{"compound": "Li4CuBr5", "space_group": "R3m, No. 160", "system": "Se-on-Br substitution (site 3 of 5), substitution level 1/15", "method": "hybrid DFT (HSE06)", "remark": "doubtful: it includes the strain energy of another functional's geometry", "substitution energy E_sub [eV]": 1.63}
{"compound": "CrIr(1 0 1)", "space_group": "P4/mmm, No. 123", "system": "4.3 Å slab", "method": "DFT (PBEsol)", "surface energy [J m-2]": 2.60}